Simulation summary

When monoclinic Mg3W2O10 (C2/c) is calculated with r²SCAN+U, the computed smallest valence-to-conduction band separation at the same k-point is 1.59 eV.

When orthorhombic Ba6Ti4Nb4O19 (Fmm2) is calculated with DFT-r2SCAN, the computed energy band gap is 0.00 eV.

We ran DFT-r2SCAN on hexagonal ScZr2N3 (10-11) (P63mc) and found that its E_surf is 2.12 J m-2.

When monoclinic MnReO5 (P21/c) is calculated with DFT-r2SCAN, the equilibrium crystal shape (ECS) elongation is 1.11, the flatness of the Wulff polyhedron is 2.29, the relative area of the most exposed facet family in the Wulff construction is 56 %, the weighted surface energy of the Wulff shape is 0.36 J m-2, the E_form (5 nm NP) is -1.768 eV per atom and the sphericity of the equilibrium crystal shape is 0.75.

When triclinic PbFe7(SO4)8(OH)7·H2O (P1) is calculated with r²SCAN+U+rVV10, the ρ is 3.62 g/cc.

When orthorhombic Cu3VSe4 (Pmn21) is calculated with DFT-r2SCAN, the mean atomic volume is 21.1 Å³/atom.

We ran DFT-r2SCAN on orthorhombic TiCuGaGe (Pmmm) and found that its E_f is -0.32 eV per atom.

When rhombohedral CeHf6N9 (R-3) is calculated with DFT-PBEsol (remark: the magnetic order is undecided), the magnetic moment per atom is 0.00 Bohr magnetons per atom.

When triclinic CaMo3S4 (P-1) is calculated with DFT-HSE06, the computed energy band gap is 1.92 eV.

When orthorhombic LuCoB4 (Pbam) is calculated with DFT-r2SCAN, the ρ is 8.51 g/cc, the energy above the lowest-energy combination of other phases is -57 meV per atom, the energy of cohesion is 6.27 eV per atom and the DOS at the Fermi level is 0.29 per eV per atom.

When Cu3Au-type Ni3Sn is calculated with DFT-r2SCAN, the shear modulus G is 86 GPa and the tensile modulus is 223 GPa.

We ran DFT-r2SCAN on β-CsBiS2 (100) (P21/c) and found that its E_surf is 0.18 J m-2.

We ran DFT-r2SCAN on orthorhombic Sc2SnS4 (Pnma) and found that its ρ is 3.70 g/cc, its energy above the lowest-energy combination of other phases is 35 meV per atom and its energy of cohesion is 4.98 eV per atom.

When monoclinic Hf12O23 (Cm) is calculated with DFT-r2SCAN, the r2SCAN electronic dielectric constant is 4.19.

We ran DFT-r2SCAN on rhombohedral Yb2ScTaO6 (R3) and found that its shear modulus G is 74 GPa and its tensile modulus is 193 GPa.

When tetragonal Ta3W2Ni4 (I4/mmm) (compare: mixture) is calculated with BEEF-vdW against the same mixture relaxed again, the formation energy from competing phases (BEEF-vdW) is 16 meV per atom.

When monoclinic MgHf7S12 (C2/m) (NM calculation) is calculated with DFT-r2SCAN, the ρ is 6.81 g/cc, the energy of cohesion is 5.83 eV per atom and the DOS at the Fermi level is 0.425 per eV per atom.

When orthorhombic SiC (Pnnm) is calculated with r²SCAN, without spin-orbit coupling, over all directions, the electron effective mass m* is 0.37 mₑ. Experimentally, SiC (phase not stated) has an electron mass of 0.6 m_e (mean value).

We ran the study of a defect (r²SCAN, against HSE06's band edges, with one trapped carrier's self-interaction removed) on a lithium atom occupying a calcium lattice site in cubic Na3Ca12Bi4Se3Br9 (Pm-3n) and found that its E_f(defect) at EF = (EV + EC)/2 for the most favorable chemical potentials is 0.42 eV.

We ran DFT-HSE06 on monoclinic ScAs5O14 (P21) and found that its computed smallest valence-to-conduction band separation at the same k-point is 4.00 eV.

We ran DFT-r2SCAN on rhombohedral SrLaAlTiO6 (R3) and found that its E_f is -3.53 eV per atom.

We ran DFT-r2SCAN on cubic Y6In2O (Fm-3m) and found that its mean atomic volume is 25.4 Å³/atom.

We ran r²SCAN+U on monoclinic Cm2MoO6 (P2/c) and found that its ρ is 9.45 g/cc and its energy above the lowest-energy combination of other phases is 26 meV per atom.

When tetragonal Ti4MoN5 (I4/m) is calculated with DFT-r2SCAN, the shear modulus G is 174 GPa and the tensile modulus is 440 GPa.